Compound, System, Theory, Remark, Result
Pt(111) (clean surface), "C atom (bonded to O and 2 C, and to Pt of the surface) of intact adsorbed acetylacetone (enol), coverage 0.94 per nm²", RPBE ΔSCF on r2SCAN+rVV10 geometries, not checked against measurements, "core-level C 1s binding-energy shift (relative to C bonded to O and 2 C in gaseous Hacac, 1.25, 1.43 and 1.50 Å from its heavy neighbours, after adding the adsorbate-free surface's work function) -1.78 eV"
"amorphous SiO2 after drying, with 1.4 free OH/nm² and exposed, strained Si centers", "C atom (in C3H8N; bonded to 3 H and N) of reacted Zr(NEtMe)4 (split into C9H24N3Zr (on O and Si) and C3H8N (on Si)), coverage 0.69 per nm²", r2SCAN ΔSCF on r2SCAN+rVV10 geometries, "not checked against measurements; one small patch, and a learned potential made the glass; the surface is metastable, as it has a lower form; other products may be lower", "core-electron binding-energy shift, C 1s, relative to C bonded to 3 H and N in Zr(NEtMe)4 gas, averaged over 4 such sites -0.40 eV; initial-state part of the C 1s shift (relative to C bonded to 3 H and N in gaseous Zr(NEtMe)4, a mean over 4 such atoms) 0.04 eV; final-state (screening) part of the C 1s shift (relative to C bonded to 3 H and N in gaseous Zr(NEtMe)4, a mean over 4 such atoms) -0.44 eV"